At the LAK on r²SCAN geometries level, an O atom (bonded to 2 In and 2 Zn; 2.67 Å from the defect) at interstitial H (charge +1; as a hydroxyl; nearest metals Ga at 2.4 Å, Zn at 2.5 Å, Zn at 2.7 Å, Zn at 2.8 Å and Ga at 3.0 Å) in amorphous InGaZnO$_4$ (remark: such values missed their lab check; a learned potential made the glass) shows a C_Q(¹⁷O) of -2.77 MHz.